crystal; space group; case; theory; average volume per atom [Å3/atom]
monoclinic potassium sodium zinc oxide (KNaZn3O4); Cm, monoclinic; (001) biaxial strain, ε = +1.5%; DFT-r2SCAN; 13.6
AgBC4N4; P-43m; at 3 GPa; vdW-DF-cx; 17.9